fluorine-passivated Si(100)-2×1 surface with a single F on every dimer atom, Zr atom (in Cl3Zr; bonded to 3 Cl, and to 3 F of the surface) of reacted ZrCl4 (split into Cl3FZr (with F from the slab, on F) and Cl (on Si)), θ = 0.85 nm⁻²; PBEsol ΔSCF on r²SCAN+rVV10 geometries (remark: its lab check passed, but had no case like this; its calibration, in a metal, may not carry over; other products may be lower; less sure, as electrons probably drifted into a level that the hole pulls down; less sure for a transition metal in a compound); Zr 3d5/2 core-level binding energy (CLBE, from the surface's pre-adsorption vacuum level, aligned to one measured peak) 188.03 eV
bare alpha-Al2O3 (0001), Zr atom (bonded to 4 N, and to 3 O of the surface) of intact adsorbed Zr(NEtMe)4, θ = 0.73 nm⁻²; r²SCAN ΔSCF on r²SCAN+rVV10 geometries (remark: its lab check passed, but had no case like this; its calibration, in a metal, may not carry over; less sure for a transition metal in a compound); Zr 3d5/2 core-level binding energy (CLBE, from the surface's pre-adsorption vacuum level, aligned to one measured peak) 186.95 eV